Simulation summary

Ti2Hf4C3N3 in #6 by GGA-PBE → distance from carbon to the closest atom in its first coordination shell 2.148 Å, largest C–ligand distance in the first coordination shell 2.297 Å
Hf2CN in #6 by r²SCAN → distance from carbon to the closest atom in its first coordination shell 2.238 Å, largest C–ligand distance in the first coordination shell 2.317 Å
La2C3 in #220, -0.5% [111] uniaxial strain by GGA-PBE → distance from carbon to the closest atom in its first coordination shell 1.331 Å, largest C–ligand distance in the first coordination shell 1.331 Å
CdC6 in #191, under 1.5 GPa pressure by GGA-PBE (remark: doubtful: the k-mesh, or the interpolation on it, may be too coarse) → distance from carbon to the closest atom in its first coordination shell 1.418 Å, largest C–ligand distance in the first coordination shell 1.425 Å
Ta5NbC6 in C2/m by r²SCAN → distance from carbon to the closest atom in its first coordination shell 2.216 Å, largest C–ligand distance in the first coordination shell 2.256 Å
VZrC2 in #12 by r²SCAN → distance from carbon to the closest atom in its first coordination shell 2.148 Å, largest C–ligand distance in the first coordination shell 2.341 Å
Si7C in C2/m by r²SCAN → distance from carbon to the closest atom in its first coordination shell 1.949 Å, largest C–ligand distance in the first coordination shell 2.114 Å
Ti4CN3 in #12 by GGA-PBEsol → distance from carbon to the closest atom in its first coordination shell 2.099 Å, largest C–ligand distance in the first coordination shell 2.107 Å
K2BiCPO7 in P21/m by GGA-PBEsol → distance from carbon to the closest atom in its first coordination shell 1.249 Å, largest C–ligand distance in the first coordination shell 1.324 Å
Ge3C2 in #8 by GGA-PBE → distance from carbon to the closest atom in its first coordination shell 1.499 Å, largest C–ligand distance in the first coordination shell 2.259 Å
Ti5CN4 in #12 by r²SCAN → distance from carbon to the closest atom in its first coordination shell 2.096 Å, largest C–ligand distance in the first coordination shell 2.114 Å
Si8C7Ge in #6 by GGA-PBEsol → distance from carbon to the closest atom in its first coordination shell 1.853 Å, largest C–ligand distance in the first coordination shell 2.010 Å
natrite (Na2CO3) by GGA-PBE → distance from carbon to the closest atom in its first coordination shell 1.301 Å, largest C–ligand distance in the first coordination shell 1.302 Å
Tl2CO3 in #12 by r²SCAN → distance from carbon to the closest atom in its first coordination shell 1.294 Å, largest C–ligand distance in the first coordination shell 1.303 Å
ZrTa3C4 in C2/m by r²SCAN → distance from carbon to the closest atom in its first coordination shell 2.216 Å, largest C–ligand distance in the first coordination shell 2.319 Å
Mo2TiHfC4 in #12 by r²SCAN → distance from carbon to the closest atom in its first coordination shell 2.114 Å, largest C–ligand distance in the first coordination shell 2.339 Å
TaNb2CO2 in Cm by GGA-PBE → distance from carbon to the closest atom in its first coordination shell 2.220 Å, largest C–ligand distance in the first coordination shell 2.291 Å
Si8GeCSn6 in #8 by GGA-PBE → distance from carbon to the closest atom in its first coordination shell 2.006 Å, largest C–ligand distance in the first coordination shell 2.355 Å
MoTaZr2C4 in #12 by r²SCAN → distance from carbon to the closest atom in its first coordination shell 2.228 Å, largest C–ligand distance in the first coordination shell 2.323 Å
SrC2N2Se2 in #15 by GGA-PBEsol → distance from carbon to the closest atom in its first coordination shell 1.188 Å, largest C–ligand distance in the first coordination shell 1.188 Å
Si2CO6 in C2 by LDA → distance from carbon to the closest atom in its first coordination shell 1.377 Å, largest C–ligand distance in the first coordination shell 1.381 Å
Ge5C7 in Cm by r²SCAN → distance from carbon to the closest atom in its first coordination shell 1.340 Å, largest C–ligand distance in the first coordination shell 2.172 Å